{"compound": "wurtzite gallium nitride", "system": "P_N-Li_Ga, in its lowest form at each charge", "method": "DFT-HSE06", "remark": "not checked against measurements", "lowest eigenvalue of the elastic dipole tensor in charge state -2, with the Fermi level at the VBM (positive for lattice expansion) [eV]": 16.2, "second-largest principal value of the elastic dipole tensor Pij at q = -2 with the Fermi level at the valence band edge (positive sign for expansion) [eV]": 16.2, "largest eigenvalue of the defect force-dipole tensor at charge -2, with the Fermi level at the valence band edge (positive when the defect expands the lattice) [eV]": 18.7}
{"compound": "c-indium oxide", "system": "H_i-Zn_In, in its lowest form at each charge", "method": "DD-r2SCAN", "remark": "not checked against measurements", "lowest eigenvalue of the elastic dipole tensor in charge state 0 (positive for lattice expansion) [eV]": -4.5, "intermediate eigenvalue of the elastic dipole tensor in charge state 0 (positive for lattice expansion) [eV]": -2.2, "maximum eigenvalue of the elastic dipole tensor Pij for q = 0 (positive = expansive) [eV]": 1.2}
{"compound": "4H-silicon carbide", "space_group": "P63mc, hexagonal", "system": "complex formed by a vanadium-on-silicon substitution and an arsenic-on-silicon substitution, in its lowest form at each charge", "method": "DFT-HSE06", "remark": "the pair may not be bound; not checked against measurements", "lowest eigenvalue of the elastic dipole tensor in charge state +2, with the Fermi level at the VBM (positive for lattice expansion) [eV]": -1.5, "second-largest principal value of the elastic dipole tensor Pij at q = +2 with the Fermi level at the valence band edge (positive sign for expansion) [eV]": 9.2, "largest eigenvalue of the defect force-dipole tensor at charge +2, with the Fermi level at the valence band edge (positive when the defect expands the lattice) [eV]": 9.5}
{"compound": "zinc-blende InP", "space_group": "F-43m", "system": "P on In's site next to S on P's site, in its lowest form at each charge", "method": "DFT-HSE06", "lowest eigenvalue of the elastic dipole tensor in charge state +1, with the Fermi level at the VBM (positive for lattice expansion) [eV]": -8.4, "second-largest principal value of the elastic dipole tensor Pij at q = +1 with the Fermi level at the valence band edge (positive sign for expansion) [eV]": -8.4, "largest eigenvalue of the defect force-dipole tensor at charge +1, with the Fermi level at the valence band edge (positive when the defect expands the lattice) [eV]": 9.0}
{"compound": "baddeleyite-type hafnium oxide", "system": "Nb_Hf-Ba_Hf, in its lowest form at each charge", "method": "DD-r2SCAN", "remark": "not checked against measurements", "lowest eigenvalue of the elastic dipole tensor in charge state -1, with the Fermi level at the VBM (positive for lattice expansion) [eV]": 12.8, "second-largest principal value of the elastic dipole tensor Pij at q = -1 with the Fermi level at the valence band edge (positive sign for expansion) [eV]": 23.9, "largest eigenvalue of the defect force-dipole tensor at charge -1, with the Fermi level at the valence band edge (positive when the defect expands the lattice) [eV]": 32.3}
{"compound": "zincblende zinc sulfide", "space_group": "F-43m, cubic", "system": "Na_Zn-Na_Zn, in its lowest form at each charge", "method": "DFT-r2SCAN", "remark": "not checked against measurements", "lowest eigenvalue of the elastic dipole tensor in charge state 0 (positive for lattice expansion) [eV]": 3.4, "intermediate eigenvalue of the elastic dipole tensor in charge state 0 (positive for lattice expansion) [eV]": 13.3, "maximum eigenvalue of the elastic dipole tensor Pij for q = 0 (positive = expansive) [eV]": 14.8}
{"compound": "cubic Y2O3", "space_group": "Ia-3", "system": "Si on Y's site next to Si on Y's site, in its lowest form at each charge", "method": "DFT-HSE06", "remark": "not checked against measurements", "lowest eigenvalue of the elastic dipole tensor in charge state +2, with the Fermi level at the VBM (positive for lattice expansion) [eV]": -30.8, "second-largest principal value of the elastic dipole tensor Pij at q = +2 with the Fermi level at the valence band edge (positive sign for expansion) [eV]": -24.6, "largest eigenvalue of the defect force-dipole tensor at charge +2, with the Fermi level at the valence band edge (positive when the defect expands the lattice) [eV]": -14.7}
{"compound": "carbon", "space_group": "Fd-3m, cubic", "system": "v_C-Sn_C, in its lowest form at each charge", "method": "DFT-HSE06", "lowest eigenvalue of the elastic dipole tensor in charge state -1, with the Fermi level at the VBM (positive for lattice expansion) [eV]": 2.0, "second-largest principal value of the elastic dipole tensor Pij at q = -1 with the Fermi level at the valence band edge (positive sign for expansion) [eV]": 42.8, "largest eigenvalue of the defect force-dipole tensor at charge -1, with the Fermi level at the valence band edge (positive when the defect expands the lattice) [eV]": 49.6}